Q: What does DD-r²SCAN give for Sc on Si's site in 4H-SiC in P63mc (in its lowest form at each charge) (remark: not checked against measurements)?
A: The minimum principal component of the elastic dipole tensor for q = 0 (positive = expansive) is 9.9 eV, the middle principal value of the elastic dipole tensor P_ij at q = 0 (positive = expands the crystal) is 15.0 eV and the elastic dipole tensor, max. principal value (q = 0, > 0 for expansion) is 15.8 eV.

Task: estimate the DFT-r2SCAN result for a silicon interstitial (Si_i) in polar orthorhombic HfO2 in #29 (lowest-energy structure on the migration pathway) (remark: a rival form or path lies close; not checked against measurements).
Answer: minimum principal component of the elastic dipole tensor for q = 0 (positive = expansive) 5.5 eV, middle principal value of the elastic dipole tensor P_ij at q = 0 (positive = expands the crystal) 20.3 eV and elastic dipole tensor, max. principal value (q = 0, > 0 for expansion) 28.5 eV

Q: What does DFT-HSE06 give for Be on Al's site in wurtzite AlN in P63mc (in its lowest form at each charge) (remark: not checked against measurements)?
A: The lowest principal value of the defect elastic dipole, q = -1, Fermi energy at the valence-band maximum (expansion positive) is -10.9 eV, the P_2 (principal elastic dipole components ordered P_1 ≤ P_2 ≤ P_3, positive = expansive), q = -1, E_F = E_VBM is -1.8 eV and the largest elastic dipole eigenvalue at charge -1, Fermi energy at the valence-band maximum (positive if the lattice expands) is -1.8 eV.

Q: What does DFT-PBEsol give for a gold interstitial (Au_i) in c-Si (lowest-energy structure on the migration pathway) (remark: the same calculation in r2SCAN missed its lab check)?
A: The lowest principal value of the defect elastic dipole, q = +1, Fermi energy at the valence-band maximum (expansion positive) is 8.5 eV, the P_2 (principal elastic dipole components ordered P_1 ≤ P_2 ≤ P_3, positive = expansive), q = +1, E_F = E_VBM is 11.5 eV and the largest elastic dipole eigenvalue at charge +1, Fermi energy at the valence-band maximum (positive if the lattice expands) is 11.5 eV.